First-principles data

formula  space group  case  functional  remark  ¹⁷⁷Hf isotropic hyperfine parameter a_iso [MHz]  ¹⁷⁷Hf anisotropic hyperfine parameter b (A∥ = a + 2b) [MHz]
monoclinic HfO2  P2_1/c  Os substitutional on Hf, charge +2, spin 1, about C1 symmetry, nucleus: Hf with 7 O at 2.02 to 2.23 Å, 3.44 Å from the atom with the most spin  HSE06  hardly checked against measurements for such a metal; the isotropic part lacks core polarization  8.30  0.86